Computed values

A Zn atom (bonded to 3 O; to 4 O without the defect; 2.48 Å from the defect) at an O vacancy (charge 0; the missing O was bonded to 2 Ga and 1 Zn; nearest metals Ga at 1.6 Å, Ga at 1.8 Å, Zn at 2.5 Å, Zn at 3.0 Å and Zn at 3.4 Å) in gallium zinc oxide (amorphous, 1 Ga per 5 Zn) was studied in r²SCAN (remark: not checked against measurements; a learned potential made the glass; with the core hole its sign may differ), where its initial-state Zn 1s binding-energy shift (relative to its element's mean in the defect-free film) equals 0.84 eV and its initial-state Zn 1s binding-energy shift (relative to the same atom without the defect) equals 0.93 eV.
An In atom (bonded to 6 O at 2.07 to 2.43 Å) in indium zinc oxide (amorphous, 5 In per 1 Zn) (defect-free, quenched sample 4) was studied in r²SCAN (remark: such values missed their lab check, which had only other elements; a learned potential made the glass), where its quadrupole coupling C_Q of ¹¹⁵In equals 183 MHz and its field-gradient asymmetry η equals 0.63.
A Pb atom occupying a Hf lattice site in 1T-HfS2 was studied in r²SCAN+rVV10, where its Bader charge of the Pb atom (defect charge 0) equals 1.32 e, its Bader charge of the Pb atom (defect charge -1) equals 1.16 e and its Bader charge of the Pb atom (defect charge -2) equals 1.01 e.
the reaction Si3H8* → SiH3SiH2SiH2* + H* on Si-terminated NbSi2(10-12) precovered with 7.8 CH3 per nm² (1.53 nm² cell) was studied in r²SCAN+rVV10//rev-vdW-DF2 (remark: the same calculation in rev-vdW-DF2 missed its lab check on clean surfaces' barriers; the surface itself rearranges; may include a further rebuilding of the surface; getting through the layer probably has a higher barrier; it binds differently on the clean surface; the top lies below the separated reactants or products), where its energy of the transition state less that on the clean surface, both relative to the gas equals 1.13 eV.
Within PBEsol on HSE06 geometries, a Ca atom occupying a Ga lattice site in monoclinic Ga2O3 (charge 0, spin 1/2, on the Ga site with 6 O at a mean 2.00 Å, about C1 symmetry, nucleus: O with 2 Ga at 1.91 to 2.07 Å and 1 Ca at 2.32 Å, with the most spin) is found to have an isotropic ¹⁷O hyperfine coupling a of -23.7 MHz, an axial ¹⁷O hyperfine coupling b (A∥ = a + 2b) of -75.1 MHz, a quadrupole coupling eQVzz/h of ¹⁷O of -6.83 MHz and a net spin on the atom (in its Voronoi cell) of 0.515 electrons.
Vacancy-mediated migration of Sb in Ti (P6_3/mmc, hexagonal) (on Ti's site, paired with a vacancy of Ti) was studied in r²SCAN, where its magnetic moment of Sb (at the transition state) equals 0 μB, its relaxation volume (at the transition state) equals -2.3 Å³ and its shortest Sb-Ti distance (at the transition state) equals 2.68 Å.
Within r²SCAN+rVV10, the reaction Se-Se + CH3OH → Se-OCH3 + H-Se of one molecule with one Se-Se bond in amorphous GeSe2 (at one 2.36 Å bond picked for a low transition state, with the attacked Se bonded to 1 Ge and 1 Se, and the leaving Se to 1 Se and 1 Ge at an angle of 101° to the bond, before the molecule comes) (remark: a learned potential made the glass) is found to have a Bader charge of the attacked Se of -0.23 e and a Bader charge of the leaving Se of -0.23 e.
Within r²SCAN, a Sr atom occupying a Zr lattice site in baddeleyite (ZrO2) (net spin 1 μB at charge +1 and 0 μB at charge 0) (remark: the same atoms are lower as another defect; such barriers missed their lab check, and real ones can be far lower) is found to have a classical capture barrier from the configuration-coordinate curves (electron capture at charge +1) of 2.35 eV.